Computed values

formula	symmetry	functional	result
rhombohedral C1 Ti2 Zr1	R-3m	PET-MAD, harmonic, on a structure that the potential relaxed and DFT didn't	wavenumber of the lowest-lying q = 0 optical phonon computed with an ML potential (negative for an unstable mode) 51 cm⁻¹; ω_max(Γ) (MLIP, no LO-TO splitting) 613 cm⁻¹; phonon ω_min over cell-doubling q (ML potential, < 0 if imaginary) 28 cm⁻¹; largest imaginary phonon frequency from a machine-learning potential (given as negative, 0 if none) 0 cm⁻¹; phonon ω_max (MLIP) 646 cm⁻¹; average phonon frequency from a machine-learning interatomic potential 302 cm⁻¹
MgGe2Bi2	Pm	PET-MAD, harmonic, on a structure that the potential relaxed and DFT didn't	wavenumber of the lowest-lying q = 0 optical phonon computed with an ML potential (negative for an unstable mode) -15 cm⁻¹; ω_max(Γ) (MLIP, no LO-TO splitting) 320 cm⁻¹; phonon ω_min over cell-doubling q (ML potential, < 0 if imaginary) -15 cm⁻¹; largest imaginary phonon frequency from a machine-learning potential (given as negative, 0 if none) -15 cm⁻¹; phonon ω_max (MLIP) 336 cm⁻¹
InGe	P21/m	PET-MAD, harmonic, on a structure that the potential relaxed and DFT didn't	wavenumber of the lowest-lying q = 0 optical phonon computed with an ML potential (negative for an unstable mode) 5 cm⁻¹; ω_max(Γ) (MLIP, no LO-TO splitting) 287 cm⁻¹; phonon ω_min over cell-doubling q (ML potential, < 0 if imaginary) -17 cm⁻¹; largest imaginary phonon frequency from a machine-learning potential (given as negative, 0 if none) -17 cm⁻¹; phonon ω_max (MLIP) 287 cm⁻¹
monoclinic Cu2 Pt1 Ti1	P21/m	PET-OMat, harmonic, on a structure that the potential relaxed and DFT didn't	wavenumber of the lowest-lying q = 0 optical phonon computed with an ML potential (negative for an unstable mode) 58 cm⁻¹; ω_max(Γ) (MLIP, no LO-TO splitting) 273 cm⁻¹; phonon ω_min over cell-doubling q (ML potential, < 0 if imaginary) 33 cm⁻¹; largest imaginary phonon frequency from a machine-learning potential (given as negative, 0 if none) 0 cm⁻¹; phonon ω_max (MLIP) 300 cm⁻¹; average phonon frequency from a machine-learning interatomic potential 160 cm⁻¹
monoclinic Al1 H1 Li1 O1	Cm	PET-MAD, harmonic, on a structure that the potential relaxed and DFT didn't	wavenumber of the lowest-lying q = 0 optical phonon computed with an ML potential (negative for an unstable mode) 36 cm⁻¹; ω_max(Γ) (MLIP, no LO-TO splitting) 1578 cm⁻¹; phonon ω_min over cell-doubling q (ML potential, < 0 if imaginary) 14 cm⁻¹; largest imaginary phonon frequency from a machine-learning potential (given as negative, 0 if none) 0 cm⁻¹; phonon ω_max (MLIP) 1578 cm⁻¹; average phonon frequency from a machine-learning interatomic potential 556 cm⁻¹
Ta2ON2	Cmc21	PET-MAD, harmonic, on a structure that the potential relaxed and DFT didn't	wavenumber of the lowest-lying q = 0 optical phonon computed with an ML potential (negative for an unstable mode) 95 cm⁻¹; ω_max(Γ) (MLIP, no LO-TO splitting) 810 cm⁻¹; phonon ω_min over cell-doubling q (ML potential, < 0 if imaginary) 62 cm⁻¹; largest imaginary phonon frequency from a machine-learning potential (given as negative, 0 if none) 0 cm⁻¹; phonon ω_max (MLIP) 814 cm⁻¹; average phonon frequency from a machine-learning interatomic potential 372 cm⁻¹
orthorhombic Ag5 S3	Cmcm	PET-MAD, harmonic, on a structure that the potential relaxed and DFT didn't	wavenumber of the lowest-lying q = 0 optical phonon computed with an ML potential (negative for an unstable mode) 5 cm⁻¹; ω_max(Γ) (MLIP, no LO-TO splitting) 467 cm⁻¹; phonon ω_min over cell-doubling q (ML potential, < 0 if imaginary) -29 cm⁻¹; largest imaginary phonon frequency from a machine-learning potential (given as negative, 0 if none) -29 cm⁻¹; phonon ω_max (MLIP) 467 cm⁻¹
tetragonal B4 Ru1	P42/nmc	a learned potential, harmonic, on a structure that the potential relaxed and DFT didn't	wavenumber of the lowest-lying q = 0 optical phonon computed with an ML potential (negative for an unstable mode) 231 cm⁻¹; ω_max(Γ) (MLIP, no LO-TO splitting) 834 cm⁻¹; phonon ω_min over cell-doubling q (ML potential, < 0 if imaginary) 107 cm⁻¹; largest imaginary phonon frequency from a machine-learning potential (given as negative, 0 if none) 0 cm⁻¹; phonon ω_max (MLIP) 834 cm⁻¹; average phonon frequency from a machine-learning interatomic potential 521 cm⁻¹